Calculated properties

formula  symmetry  theory  average bond length from Si to its 9 closest atoms [Å]  average bond length from Ge to its 9 closest atoms [Å]
Zr4Si3Ge  No. 6  DFT (r2SCAN)  2.729  2.758